First-principles data

According to PBE, ordered Cs$_{0.5}$Rb$_{0.5}$CdF$_3$ [Fm$\bar{3}$m, no. 225] (+2% strain applied along the [111] axis) has an energy relative to the unstrained cell of 0.999 meV/atom and a uniaxial stress, positive in tension of 0.999 GPa.